crystal & symmetry & method & spectral bandwidth of optical hyperbolicity [eV] & CIELAB chroma C*ab & L* value & CIELAB red–green component & b* component in CIE L*a*b* color space & smallest eigenvalue of the plasma frequency tensor [eV] \\
\hline
CdIn & Cmcm, orthorhombic & DFT (r2SCAN) & 0.00 & 1 & 94 & -1 & -1 & 7.69 \\